crystal; system; method; remark; core-level Co 2p3/2 binding-energy shift (relative to the substrate's own line) [eV]; initial-state part of the Co 2p3/2 shift (relative to the substrate's own line) [eV]; final-state (screening) part of the Co 2p3/2 shift (relative to the substrate's own line) [eV]
clean Si-Co-Si trilayer-terminated CoSi2(111); "surface Co atom (bonded to 7 Si, and to Si of the adsorbate; 0.5 Å below the adsorbate-free surface's top heavy atom) beside reacted SiH2(NHtBu)2 (split into C8H21N2Si (on Co and Si) and H (on Co and Si)), adsorbed at an areal density of 0.91/nm²"; r2SCAN ΔSCF on r2SCAN+rVV10 geometries; "its lab check passed, but had no case like this; other products may be lower"; 0.19; 0.23; -0.04
bare Co(0001); "surface Co atom (bonded to 9 Co, and to O and C of the adsorbate; 0.1 Å above the adsorbate-free surface's top heavy atom; one of 2 alike) beside reacted W(CO)6 (split into C5O5W (on Co) and CO (on Co)), coverage 1.19 per nm²"; r2SCAN ΔSCF on r2SCAN+rVV10 geometries; "its lab check passed, but had no case like this; other products may be lower; about the mean of a spin-split line"; -0.14; -0.15; 0.01